Computed values

barium hexafluoroplumbate (P1̄, no. 2)
functional: r2SCAN+rVV10
magnetic moment: 0.0 μB/atom

WMoO6 (Pm)
functional: HSE06 hybrid DFT
calculated bandgap: 2.8 eV

BrFTl₂ (R3̄m, no. 166)
functional: rev-vdW-DF2
magnetic moment: 0.0 μB/atom

tetragonal strontium molybdate
functional: rev-vdW-DF2
magnetic moment: 0.0 μB/atom

Cd₃Li₂Sb₄Si (I4̄2m, no. 121)
functional: r2SCAN with independent particles and r2SCAN's gap, where absorption reaches 1 per μm
threshold energy hν for an absorption coefficient of 1 per micron: 0.67 eV

defect chalcopyrite mercury gallium selenide (I4̄, no. 82)
functional: r2SCAN meta-GGA
ε(0): 12

Co₂Ge₂Sm (I4/mmm, no. 139)
functional: r2SCAN meta-GGA
remark: 4f moments left out
magnetic moment: 0.0 μB/atom

HfGeSe (P4/nmm)
functional: anisotropic Eliashberg theory in PBEsol
T_c (aniso. Eliashberg): 0.0 K